DFT results

According to r²SCAN, CuRh$_{8}$ (I4/mmm) has a heat of formation of 0.06 eV/atom. According to r²SCAN, La2Co3CuAs4 (P-4m2) has a mean density of states in a window of roughly ±0.4 eV centred on E$_{F}$ of 0.397 states/eV per atom, a near-E$_{F}$ spin polarization of -5.62 % and a maximum local spin moment of 1.691 μB.